Within PBEsol, a (111) superlattice of rock-salt MgO and ZnO (2 and 1 cation planes in turn, stress-free) (remark: not checked against measurements) is found to have an energy with respect to 0.667 rock-salt MgO + 0.333 wurtzite ZnO of 70.9 meV per formula unit.